Ge₃SSeTe (space group P1, No. 1), neutral V_S defect (site 1 of 2), supercell size: 36 atoms
functional: GGA-PBEsol
calculated gap between filled and empty levels: 0.000 eV

CdHg₅Te₆ (space group P3m1, No. 156), neutral V_Hg defect (site 1 of 5), supercell size: 36 atoms
functional: r²SCAN
calculated gap between filled and empty levels: 0.000 eV

In₃Ga₃N₂As₄ (space group Cm, No. 8)
functional: HSE06
calculated gap between filled and empty levels: 0.030 eV

K₂Cu₃Ge₅O₁₄ (space group P1̄, No. 2), In_Ge defect (site 3 of 3), substituted fraction x = 1/5
functional: HSEsol
calculated gap between filled and empty levels: 0.912 eV
net spin moment of the cell: 2 μB
largest spin moment on one atom: 0.722 μB

NiSO4 (space group Cmcm), neutral S vacancy, 48-atom cell
functional: GGA-PBEsol
remark: not the ground state
calculated gap between filled and empty levels: 0.105 eV

Si₄Ge₃Sn (space group Pmm2, No. 25), P_Si defect (next to 4 Ge), +4.5% (010) biaxial strain ({110} of the parent cubic lattice), 6.25% P-doped
functional: LDA
calculated gap between filled and empty levels: 0.000 eV

In₅Ga₃P₅Sb₃ (space group P1, No. 1), Ru_Ga defect (site 2 of 3), substituted fraction x = 1/6
functional: GGA-PBEsol
calculated gap between filled and empty levels: 0.000 eV

β-Si₃N₄, Pt_Si defect, substituted fraction x = 1/18
functional: HISS
calculated gap between filled and empty levels: 2.252 eV

Na₂NiFeF₇ (space group Imma, No. 74), neutral V_Fe defect, supercell size: 44 atoms
functional: GGA-PBEsol
remark: not the ground state
calculated gap between filled and empty levels: 0.000 eV

CoCNO₂H₅Cl₂ (space group C2/c, No. 15), neutral V_Co defect, supercell size: 48 atoms
functional: HSE06
calculated gap between filled and empty levels: 2.017 eV
net spin moment of the cell: 11 μB
largest spin moment on one atom: 3.071 μB

Zr2TiGeO8 (space group Cmm2), N substituting for O (site 1 of 4), 1 in 16
functional: GGA-PBEsol
calculated gap between filled and empty levels: 0.873 eV

Mo2SSe2Te (space group P3m1), Cl substituting for Se (site 1 of 2), 25% Cl
functional: DD-PBE0
calculated gap between filled and empty levels: 0.000 eV
net spin moment of the cell: 0.993 μB
largest spin moment on one atom: 0.829 μB

CsRbCd₂Sb₂ (space group P3̄m1, No. 164), Sn_Sb defect, substituted fraction x = 1/8
functional: r²SCAN
remark: doubtful: the moment doesn't fit the electron count, so bands are partly filled on this k-mesh
calculated gap between filled and empty levels: 0.000 eV

SnGe11 (space group P-4m2), neutral Ge vacancy (site 4 of 6), 24-atom cell
functional: HSE06
calculated gap between filled and empty levels: 0.000 eV

HfSnS₃Se (space group Imm2, No. 44), P_S defect (site 1 of 3), substituted fraction x = 1/12
functional: LDA
calculated gap between filled and empty levels: 0.000 eV

SbP₅ (space group Cm, No. 8), neutral V_P defect (site 2 of 5), supercell size: 60 atoms
functional: LDA
calculated gap between filled and empty levels: 0.000 eV

Cd₃Hg₃S₄Se₂ (space group P3m1, No. 156), neutral V_S defect (site 1 of 4), supercell size: 36 atoms
functional: r²SCAN
calculated gap between filled and empty levels: 0.526 eV

KH3Cu2Se2O10 (space group C2/m), neutral H vacancy (2-fold site), 36-atom cell
functional: PBEsol0
calculated gap between filled and empty levels: 0.000 eV
largest spin moment on one atom: 0.664 μB

KScTl2I6 (space group R3), neutral Tl interstitial, 30-atom cell
functional: LC-ωPBE
calculated gap between filled and empty levels: 5.505 eV
net spin moment of the cell: 1 μB
largest spin moment on one atom: 0.840 μB

Ge₆SSeTe₄ (space group Pm, No. 6), Ga_Ge defect (next to 1 S and 5 Te), substituted fraction x = 1/24
functional: HSE06
calculated gap between filled and empty levels: 0.000 eV

YCd₂BiO₆ (space group R3, No. 146)
functional: HSE06
calculated gap between filled and empty levels: 2.592 eV

In₄GaAs₃Sb₂ (space group R3m, No. 160), P_As defect (site 3 of 3), substituted fraction x = 1/12
functional: r²SCAN
calculated gap between filled and empty levels: 0.000 eV

Ag3VTe4 (space group Pmn21), Br substituting for Te (site 3 of 3), 1 in 16
functional: HSE06
remark: doubtful: the moment doesn't fit the electron count, so bands are partly filled on this k-mesh
calculated gap between filled and empty levels: 0.000 eV
net spin moment of the cell: 1.5 μB
largest spin moment on one atom: 1.848 μB

CdHgSSe (space group P3m1), I substituting for S (next to 4 Cd), 1 in 9
functional: LDA
calculated gap between filled and empty levels: 0.000 eV

Ca₄ZnSn₂ (space group R3̄m, No. 166), neutral Sn_Zn defect, supercell size: 28 atoms
functional: r2SCAN+rVV10
calculated gap between filled and empty levels: 0.000 eV

HgGa2S2Se2 (space group P1), neutral Ga vacancy (site 1 of 2), 35-atom cell
functional: r²SCAN
calculated gap between filled and empty levels: 0.174 eV

Y₂Sc₄InN₇ (space group Imm2, No. 44), neutral V_N defect (site 1 of 7), supercell size: 28 atoms
functional: LDA
calculated gap between filled and empty levels: 0.000 eV

double perovskite MgLa₂GeO₆, Ni_Ge defect, substituted fraction x = 1/4
functional: HSE06
calculated gap between filled and empty levels: 3.509 eV

orthorhombic Ba₂In₂O₅, Pb_In defect (6-fold site), substituted fraction x = 1/8
functional: r2SCAN+rVV10
calculated gap between filled and empty levels: 0.000 eV

Cd₅HgSe₄Te₂ (space group P3m1, No. 156), neutral Oᵢ defect, supercell size: 36 atoms
functional: r²SCAN
calculated gap between filled and empty levels: 0.000 eV

Ga₇AlAs₇Sb (space group R3m, No. 160), neutral Sb_Ga defect (site 3 of 7), supercell size: 48 atoms
functional: r2SCAN+rVV10
calculated gap between filled and empty levels: 0.000 eV

zinc-blende HgTe, Mn_Hg defect, substituted fraction x = 1/16
functional: LDA
calculated gap between filled and empty levels: 0.000 eV